First-principles data

[DFT-r2SCAN] DyPtAs in P63/mmc: unscreened plasma energy of free electrons = 3.00 eV, least unscreened plasma energy over polarisations = 2.70 eV, lowest plasmon = 14.87 eV, sunlight absorbed by an opaque piece = 52 %, daylight through a 10 nm film = 31 %, width of hyperbolic range = 0.00 eV
[DFT-r2SCAN] Ca2Pd5Ga4 in Fmmm: unscreened plasma energy of free electrons = 3.80 eV, least unscreened plasma energy over polarisations = 2.86 eV, lowest plasmon = 11.83 eV, plasmonic quality −ε1/ε2 at 633 nm = 0.63, sunlight absorbed by an opaque piece = 38 %, daylight through a 10 nm film = 38 %